[PBEsol] MoNb in Cmmm, strained +3.6% in shear between [010] and [001]: theoretical E_g = 0.0 eV
[MACE-MPA-0 (machine-learned potential)] inverse Heusler CoSiTi2, under biaxial strain of +1% in the (001) plane: strain energy per atom = 1.219 meV/atom, mean in-plane normal stress in the tension-positive convention = 1.465 GPa